{"formula": "alpha-cristobalite SiO2 (101) surface carrying 4.9 × 10¹⁴ single silanols/cm²", "case": "band of the antisymmetric deformation of CH3 bonded to N (12 modes per cell) at the reacting site after the step Zr-O-H* + Hf(NMe2)4 → Zr-O-Hf(NMe2)3* + HNMe2 (earlier: ZrCl4 binds at O-H and loses Cl as HCl, then H2O replaces the grafted group's Cl with OH, releasing HCl (three times)), in-plane cell area of 1.6 nm²", "xc": "r2SCAN+rVV10", "remark": "not checked against measurements; the product may have lower forms", "IR band intensity per simulation cell (electric field along the surface normal) [km/mol]": 34}